Computed values

The Fe_Ga–N_i complex in wurtzite gallium nitride (charge 0, spin 2, about Cs symmetry, nucleus: Fe with 5 N at 1.77 to 2.06 Å, part of the defect and with the most spin) was studied in PBEsol on HSE06 geometries, where its net spin on the atom (in its Voronoi cell) equals 3.001 electrons.

The Be_Ga–Cl_O complex in monoclinic gallium(III) oxide (charge +1, spin 1/2, on the Ga site with 4 O at a mean 1.84 Å and the O site with 3 Ga at a mean 1.91 Å, about C1 symmetry, nucleus: Ga with 6 O at 1.91 to 2.10 Å, 2.1 Å from the atom with the most spin) was studied in HSE06, where its net spin on the atom (in its Voronoi cell) equals -0.005 electrons, its net s spin on the atom (in its PAW sphere) equals -0.002 electrons and its net p spin on the atom (in its PAW sphere) equals -0.004 electrons.